DFT results

CSe2 (Cmce) (pressurized to 2 GPa) was studied in PET-MAD-S 1.6+D3(BJ) (machine-learned potential), where its relative enthalpy ΔH vs. the P42/mnm polymorph equals -37.80 meV atom⁻¹.